DFT results

| Crystal | Symmetry | Case | Theory | Remark | Result |
|---|---|---|---|---|---|
| Zr2Ti3N5 | C2/m | +2% [001] uniaxial strain | PET-OMAD-S (machine-learned potential) | - | strain energy E_s 3.529 meV atom⁻¹; uniaxial stress σ (positive in tension) 5.458 GPa |
| Ba2CaSn3O9 | P-3m1 | - | r²SCAN | - | ΔH_f -2.41 eV/atom |
| Na2CuF4 | P21/c | - | GGA-PBE | doubtful | directional harmonic mean hole mass ⟨1/m_h*⟩⁻¹ 7.994 mₑ |
| Mg2Cd2HgSe5 | P3m1 | - | RPBE | - | directional harmonic mean hole mass ⟨1/m_h*⟩⁻¹ 0.264 mₑ |
| Cs3TaO8 | I-42m | biaxial ε_∥ = +1.5%, (110) plane | r²SCAN | - | out-of-plane strain normal to (110) -1.348 % |
| strontium metaplumbate | Pm-3m | - | LAK | - | bulk modulus 121 GPa |
| Al5PAs4 | I-4 | biaxial ε_∥ = -4.5%, (001) plane | GGA-PBEsol | - | out-of-plane strain normal to (001) 4.358 % |
| TaNbW2 | P2/m | - | GGA-PBEsol | - | lattice parameter a 2.772 Å; lattice constant b 4.527 Å; unit cell dimension c 5.327 Å; crystal density 16.18 g/cm^3; average nearest-neighbor distance ⟨d_NN⟩ 2.771 Å |
| MoSeTe | - | 2D sheet, -1.5% in-plane biaxial strain | GGA-PBEsol | - | strain energy E_s 7.033 meV atom⁻¹; average in-plane stress σ_2D (+ tensile, − compressive) -2.122 N/m |
| In2GaAlO6 | P-6m2 | +0.5% biaxial strain in the (0001) plane | MACE-MPA-0 (machine-learned potential) | - | volume 11.7 Å³/atom |
| YGaAl2O6 | Cm | - | MACE-MPA-0 (machine-learned potential) | - | bulk modulus 143 GPa |
| KCrVO4 | Pmmn | - | PBE+U | - | lattice parameter a 6.048 Å; lattice constant b 12.83 Å; unit cell dimension c 5.123 Å |